[DFT-HSE06] monoclinic In₆S₇ (P2₁/m), wavelength: 2000: refractive index at 2000 nm on HSE06's bands = 2.88, birefringence at 2000 nm on HSE06's bands = 0.087